r2SCAN meta-GGA gives recoil-free γ-ray resonance absorption by antimony-121 in Ca₂InNi₄Sb₃ (space group P4̄m2) a mean isomer shift δ with respect to InSb of 1.90 mm/s.